* normal spinel magnesium aluminium oxide, P substituting for O: r²SCAN Bader charge on P for defect charge state q = +3 0.62 e, Bader charge on P for defect charge state q = +1 -0.96 e, Bader charge on P for defect charge state q = 0 -1.63 e, Bader charge on P for defect charge state q = -1 -2.28 e
* ordered Mg$_{0.75}$Cd$_{0.25}$Te (#215), P substituting for Cd, alloy with an ordered atomic arrangement: r2SCAN+rVV10 Bader charge on P for defect charge state q = +2 0.02 e, Bader charge on P for defect charge state q = +1 0.12 e, Bader charge on P for defect charge state q = 0 0.01 e, Bader charge on P for defect charge state q = -1 -1.59 e, Bader charge on P for defect charge state q = -2 -1.55 e, Bader charge on P for defect charge state q = -3 -1.62 e